a regular Si-Si bond with added H and NH2 near the interface of nitrided SiO2 on Si(001) (1.2 angstroms inside the silicon from interface 1) was studied in DFT-HSE06 (remark: one site in one model; shallow levels aren't counted; a lower structure may be missing), where its stable charge state throughout the Si band gap equals 0.00 e.